DFT results

DFT-r2SCAN run on hexagonal Sr3Mg16 [P63/mmc], (20-21) face finished: E_surf = 0.74 J m-2
r2SCAN+rVV10 run on rhombohedral Rh3Te8 [R-3], (21-31) face finished: E_surf = 0.83 J m-2
DFT-r2SCAN run on tetragonal NdPt2AlSi [P4/nmm], (102) face finished: E_surf = 1.47 J m-2
DFT-r2SCAN run on orthorhombic Sc16Mo7TeO48 [Fmmm], (100) face finished: E_surf = 0.96 J m-2
DFT-r2SCAN run on monoclinic Ag3Au7 [C2/m], (11-2) face finished: E_surf = 0.90 J m-2
DFT-r2SCAN run on Pr2NiGa12 [P4/nbm], (114) surface, no spin finished: E_surf = 0.98 J m-2
DFT-r2SCAN run on hexagonal Ca3Au5 [P-62m], (11-21) face finished: E_surf = 0.72 J m-2
r2SCAN+rVV10 run on monoclinic Ca2V3O8 [C2/m], (110) face finished: E_surf = 0.92 J m-2
DFT-r2SCAN run on cubic Y3InO [Pm-3m], (100) face finished: E_surf = 1.04 J m-2
DFT-r2SCAN run on Fe7Co4Ga [P-1], (20-1) surface finished: E_surf = 2.42 J m-2
DFT-r2SCAN run on monoclinic SrMg9Ag3 [C2/m], (111) face finished: E_surf = 0.84 J m-2
DFT-r2SCAN run on Ca16TiGe15O48 [P-1], (211) surface finished: E_surf = 1.36 J m-2
r2SCAN+rVV10 run on monoclinic LaSnSe3 [P21/c], (001) face finished: E_surf = 0.39 J m-2
DFT-r2SCAN run on La6Au2N [P21/c], (10-2) surface finished: E_surf = 0.77 J m-2
r2SCAN+rVV10 run on Na2AuAs [Cmcm], (110) surface finished: E_surf = 0.53 J m-2
DFT-r2SCAN run on cubic Sc3Al5O12 [Ia-3d], (110) face finished: E_surf = 2.19 J m-2
DFT-r2SCAN run on monoclinic Cu2HgSnTe3Se [Cm], (010) face finished: E_surf = 0.34 J m-2
DFT-r2SCAN run on monoclinic Ce3GeTe2 [C2/m], (10-1) face finished: E_surf = 0.56 J m-2
DFT-r2SCAN run on tetragonal NdCu9Sn4 [I4/mcm], (103) face finished: E_surf = 1.05 J m-2
DFT-r2SCAN run on tetragonal La2SbN [P4/nmm], (001) face finished: E_surf = 0.35 J m-2
DFT-r2SCAN run on HfZr4N [C2/c], (10-1) surface finished: E_surf = 2.14 J m-2
DFT-r2SCAN run on Ag2Ga2TeSe3 [C2], (101) surface finished: E_surf = 0.35 J m-2
r2SCAN+rVV10 run on tetragonal Ba3Sn2 [P43212], (100) face finished: E_surf = 0.71 J m-2
DFT-r2SCAN run on orthorhombic HfWSi [Pnma], (001) face finished: E_surf = 2.67 J m-2